With r²SCAN+U, we obtain for CuTa12Mo11O48 in P1 a crystallographic density Dx of 7.84 g cm⁻³ and a ΔE vs. competing phases of 39 meV atom⁻¹.
With optB86b-vdW, we obtain for Si2S3Cl2 in C2/m a crystallographic density Dx of 1.99 g cm⁻³ and a ΔE vs. competing phases of 34 meV atom⁻¹.
Calculations on KPd2Ge in P63/mmc with r2SCAN yield a crystallographic density Dx of 5.66 g cm⁻³, a ΔE vs. competing phases of 32 meV atom⁻¹, an atomisation energy per atom of 3.59 eV atom⁻¹ and a density of states at the Fermi energy of 0.36 per eV per atom.
Calculations on KCuHfS3 in Cmcm with r2SCAN yield a crystallographic density Dx of 4.89 g cm⁻³, a ΔE vs. competing phases of -74 meV atom⁻¹ and an atomisation energy per atom of 4.81 eV atom⁻¹.
With r²SCAN+rVV10, we obtain for NaBiO3 in C2/m (nonmagnetic calculation) a crystallographic density Dx of 6.32 g cm⁻³ and an atomisation energy per atom of 3.71 eV atom⁻¹. Experiment gives NaBiO3 (R-3) a density of 6.5 g/cm³ (given as relative density).
Calculations on BaNiO2 in Cmcm with r²SCAN+U+rVV10 yield a crystallographic density Dx of 6.13 g cm⁻³ and a ΔE vs. competing phases of 32 meV atom⁻¹.
Calculations on Tl2NbSe2 in R3m with r²SCAN+rVV10 yield a crystallographic density Dx of 8.64 g cm⁻³, a ΔE vs. competing phases of 40 meV atom⁻¹, an atomisation energy per atom of 4.03 eV atom⁻¹ and a density of states at the Fermi energy of 0.40 per eV per atom.
With PBEsol, we obtain for Sr3SiO5 in P4/ncc a crystallographic density Dx of 4.78 g cm⁻³ and a ΔE vs. competing phases of 6 meV atom⁻¹.
With r2SCAN, we obtain for Sc7WN9 in P312 a crystallographic density Dx of 5.25 g cm⁻³, a ΔE vs. competing phases of 70 meV atom⁻¹ and an atomisation energy per atom of 6.46 eV atom⁻¹.
Calculations on CsInB2N2 in P-6m2 with r²SCAN+rVV10 yield a crystallographic density Dx of 3.64 g cm⁻³, a ΔE vs. competing phases of 63 meV atom⁻¹, an atomisation energy per atom of 5.23 eV atom⁻¹ and a density of states at the Fermi energy of 0.35 per eV per atom.
Calculations on KLi6Ti8B24 in P6/mmm with r2SCAN yield a crystallographic density Dx of 3.06 g cm⁻³, a ΔE vs. competing phases of 44 meV atom⁻¹, an atomisation energy per atom of 5.77 eV atom⁻¹ and a density of states at the Fermi energy of 0.13 per eV per atom.
With r2SCAN, we obtain for Zr2(CN2)N2 in P21/c a crystallographic density Dx of 5.06 g cm⁻³, a ΔE vs. competing phases of 91 meV atom⁻¹ and an atomisation energy per atom of 6.64 eV atom⁻¹.
Calculations on FeVSi2O6 in Pbca with r²SCAN+U yield a crystallographic density Dx of 3.91 g cm⁻³ and a ΔE vs. competing phases of 35 meV atom⁻¹.
With r2SCAN, we obtain for Sc4Ti4Nb8C12ON4 in Cm (no spin) a crystallographic density Dx of 6.04 g cm⁻³, an atomisation energy per atom of 7.11 eV atom⁻¹ and a density of states at the Fermi energy of 0.258 per eV per atom.
With r2SCAN, we obtain for LuY2PtC in Cmcm a crystallographic density Dx of 8.80 g cm⁻³, an atomisation energy per atom of 5.93 eV atom⁻¹ and a density of states at the Fermi energy of 0.692 per eV per atom.
Calculations on ordered Mg0.9375Zn0.0625S in I-43m with r2SCAN yield a crystallographic density Dx of 2.18 g cm⁻³, a ΔE vs. competing phases of 32 meV atom⁻¹ and an atomisation energy per atom of 3.93 eV atom⁻¹.
With r2SCAN, we obtain for fcc Hg a crystallographic density Dx of 12.10 g cm⁻³, an atomisation energy per atom of 0.45 eV atom⁻¹ and a density of states at the Fermi energy of 0.315 per eV per atom. As measured, Hg (solid, R-3m) has a cohesive energy of 62 kJ/mol. As measured, Hg (α, rhombohedral, R-3m) has a density of 14.3 g/cm³ (123 K, calculated from lattice constants, X-ray powder diffraction).
Calculations on NaCrTiO4 in Pmmn with r2SCAN yield a crystallographic density Dx of 3.71 g cm⁻³, a ΔE vs. competing phases of 21 meV atom⁻¹ and an atomisation energy per atom of 5.67 eV atom⁻¹.
Calculations on CoPdPt in R3m with r2SCAN yield a crystallographic density Dx of 14.21 g cm⁻³, an atomisation energy per atom of 4.88 eV atom⁻¹ and a density of states at the Fermi energy of 0.856 per eV per atom.
Calculations on ordered Mg0.5Hg0.5As2 in C2 with r2SCAN yield a crystallographic density Dx of 5.77 g cm⁻³ and an atomisation energy per atom of 2.46 eV atom⁻¹.
Calculations on SnGe15Si8 in P-42m with r2SCAN yield a crystallographic density Dx of 4.46 g cm⁻³, a ΔE vs. competing phases of 25 meV atom⁻¹ and an atomisation energy per atom of 4.09 eV atom⁻¹.
Calculations on TlIn(BO3)2 in R32 with r2SCAN yield a crystallographic density Dx of 6.59 g cm⁻³, a ΔE vs. competing phases of 0 meV atom⁻¹ and an atomisation energy per atom of 5.39 eV atom⁻¹.
Calculations on PdTi11O24 in Pmmm with r²SCAN+U yield a crystallographic density Dx of 4.48 g cm⁻³ and a ΔE vs. competing phases of 13 meV atom⁻¹.
With r2SCAN, we obtain for BeB10C4 in C2 a crystallographic density Dx of 2.59 g cm⁻³, a ΔE vs. competing phases of 140 meV atom⁻¹ and an atomisation energy per atom of 6.42 eV atom⁻¹.